Compound & Symmetry & Functional & Mean bond length between the Zn site and its 14 nearest neighbours [Å] \\
\hline
MgZnB4C4 & P2/m & GGA-PBE & 2.460 \\